Calculations on TaB2 (tantalum diboride) (space group P-3m1, trigonal) with DFT (r2SCAN) yield a near-Fermi-level density of states (DOS, window half-width ≈ 0.4 eV) of 0.324 states/eV per atom.
With DFT (r2SCAN), we obtain for Nb4B2SnS (space group Amm2, orthorhombic) (remark: doubtful: the average over energy may be far from the value at the Fermi level itself, and can even change the other way) a near-Fermi-level density of states (DOS, window half-width ≈ 0.4 eV) of 0.390 states/eV per atom.
With DFT (PBEsol), we obtain for a bromine dopant on a tellurium site (BrTe) (site 3 of 3) in GaAu2Te3 (space group Cc, monoclinic) (1 of 18 replaced) a near-Fermi-level density of states (DOS, window half-width ≈ 0.4 eV) of 0.352 states/eV per atom.
With N12, we obtain for Sn4AgPd15 (space group P4/mmm, tetragonal) a near-Fermi-level density of states (DOS, window half-width ≈ 0.4 eV) of 0.634 states/eV per atom.